Computed values

- amorphous InGaZnO4 (cooled at 3 K/ps), Ga atom (bonded to 4 O; 3.44 Å from the defect) at an O vacancy (charge 0; the missing O was bonded to 2 In and 1 Ga; nearest metals Ga at 1.5 Å, In at 1.8 Å, In at 2.4 Å, Zn at 3.2 Å and Zn at 3.2 Å): DFT (r2SCAN) (remark: not checked against measurements; a learned potential made the glass; with the core hole its sign may differ) initial-state Ga 1s binding-energy shift (relative to its element's mean in the defect-free film) 0.37 eV, initial-state Ga 1s binding-energy shift (relative to the same atom without the defect) 0.12 eV